Computed values

[optB86b-vdW] fluorite-type PtSn2 (Fm-3m): lowest optical phonon at the zone centre (negative if imaginary) = 126.5 cm⁻¹
[DFT (r2SCAN)] InSeS (P21/c): lowest optical phonon at the zone centre (negative if imaginary) = 44.64 cm⁻¹, mean electronic relative permittivity = 7.127, long-wavelength refractive index (mean over directions) = 2.670